Computed values

According to r2SCAN, klockmannite copper monoselenide ((0001) biaxial strain, ε = +1.5%) has an a-axis lattice constant of 4.047 Å, a unit-cell parameter c of 17.25 Å, a D_calc of 5.806 g cm⁻³, an average nearest-neighbor distance ⟨dNN⟩ of 2.387 Å, a minimum distance from Se to its nearest neighbors of 2.336 Å and a longest Se bond length in the first coordination shell of 2.471 Å. In experiments on unstrained CuSe (B18, P63/mmc), a = 3.976, c = 17.243 Å. In experiments on unstrained CuSe (klockmannite, P63/mmc), the density is 6.122 g/cm³ (298 K, X-ray density). According to PBE, Hg3Sn2Se2Te3 in I4mm, tetragonal (pressurized to 2 GPa) has an a-axis lattice constant of 4.245 Å, a unit-cell parameter c of 30.59 Å, a D_calc of 8.313 g cm⁻³, an average nearest-neighbor distance ⟨dNN⟩ of 2.925 Å and an average distance from the Hg site to its 6 nearest neighbors of 3.019 Å. At the PBEsol level, 2H-LiNbS2 in P63/mmc shows an a-axis lattice constant of 3.330 Å, a unit-cell parameter c of 12.85 Å, a D_calc of 4.412 g cm⁻³ and an average nearest-neighbor distance ⟨dNN⟩ of 2.491 Å. Experimentally, it has a = 3.331, c = 12.9 Å. At the PBE level, zinc blende gallium(III) arsenide shows an a-axis lattice constant of 5.747 Å, a D_calc of 5.061 g cm⁻³ and an average nearest-neighbor distance ⟨dNN⟩ of 2.489 Å. Experimentally, it has a = 5.653 Å (zincblende, table headed low temperature) and a density of 5.3 g/cm³ (298 K). According to r2SCAN+D3(BJ), In7GaTe4Se4 in Pm (-2% uniaxial strain along [100]) has an a-axis lattice constant of 7.023 Å, a lattice parameter b of 4.167 Å, a unit-cell parameter c of 17.43 Å, a D_calc of 5.534 g cm⁻³, an average nearest-neighbor distance ⟨dNN⟩ of 2.675 Å and a minimum distance from Ga to its nearest neighbors of 2.489 Å. According to PBE, PbZrS3 in P4mm, tetragonal has an a-axis lattice constant of 4.898 Å, a unit-cell parameter c of 5.663 Å, a D_calc of 4.823 g cm⁻³ and an average nearest-neighbor distance ⟨dNN⟩ of 2.529 Å. According to PBEsol, TiW in Pm-3m has an a-axis lattice constant of 3.140 Å, a D_calc of 12.43 g cm⁻³, an average nearest-neighbor distance ⟨dNN⟩ of 2.719 Å, a minimum distance from W to its nearest neighbors of 2.719 Å and a longest W bond length in the first coordination shell of 2.719 Å. According to rev-vdW-DF2, InGa3N3Sb in P3m1, trigonal ((0001) biaxial strain, ε = -0.5%) has an a-axis lattice constant of 3.186 Å, a unit-cell parameter c of 14.41 Å, a D_calc of 6.393 g cm⁻³, an average nearest-neighbor distance ⟨dNN⟩ of 2.084 Å, a minimum distance from In to its nearest neighbors of 2.246 Å and a longest In bond length in the first coordination shell of 2.246 Å. According to LDA, WHfV2O8 in Cmmm (no spin) has an a-axis lattice constant of 6.564 Å, a lattice parameter b of 6.598 Å, a unit-cell parameter c of 5.810 Å, a D_calc of 7.815 g cm⁻³ and an average nearest-neighbor distance ⟨dNN⟩ of 1.934 Å. At the rev-vdW-DF2 level, ReSSe in P6_3mc, hexagonal (pressurized to 3 GPa) shows an a-axis lattice constant of 3.122 Å, a unit-cell parameter c of 12.49 Å, a D_calc of 9.360 g cm⁻³, an average nearest-neighbor distance ⟨dNN⟩ of 2.436 Å, a minimum distance from S to its nearest neighbors of 2.367 Å and a longest S bond length in the first coordination shell of 2.367 Å. At the PBEsol level, niobium monophosphide in P-6m2, hexagonal shows an a-axis lattice constant of 3.291 Å, a unit-cell parameter c of 3.320 Å, a D_calc of 6.605 g cm⁻³, an average nearest-neighbor distance ⟨dNN⟩ of 2.523 Å, a minimum distance from P to its nearest neighbors of 2.523 Å and a longest P bond length in the first coordination shell of 2.523 Å. When NbP (I41md) is measured, the density is 6.504 g/cm³ (X-ray). According to PBEsol, Y3AlN4 in Cmmm, orthorhombic (ordered, space group Cmmm) has an a-axis lattice constant of 6.597 Å, a lattice parameter b of 9.530 Å, a unit-cell parameter c of 3.313 Å, a D_calc of 5.577 g cm⁻³ and an average nearest-neighbor distance ⟨dNN⟩ of 2.302 Å.